NbN-gated AlN/GaN heterojunction at −2.4% strain with ten AlN monolayers and In in atomic layer 4 of the channel by PBE (remark: planes in order from the GaN) -> 2DEG density 25.3 10¹²/cm², mean value of the barrier height 1.81 eV, buckling of the flattest nitride plane 0.61 Å, depth of the two-dimensional electron system (2DES) 8.13 Å, sub-band splitting 1.18 eV